HSE12 gives Sc2TiRu3Si3 [Amm2] a theoretical E_gap of 0.00 eV.
r2SCAN predicts that strontium iron rhenium oxide [I4/m, no. 87] (remark: doubtful) has a density of electronic states g(E) within roughly 0.4 eV on either side of the Fermi level of 0.224 states/eV per atom, an electron spin polarization in an energy window around EF of -99.62 % and a maximum local spin moment of 3.850 μB.
PBEsol predicts that the (100) surface plane of HfTa2Ge2 [P4/mbm, no. 127] (t_film = 13.9 Å) has a density of electronic states g(E) within roughly 0.2 eV on either side of the Fermi level of 0.581 states/eV per atom.
PET-OMat-S (machine-learned potential) gives LaPdSi [P63/mmc] (remark: without LO-TO splitting) a top zone-centre optical mode of 290 cm⁻¹.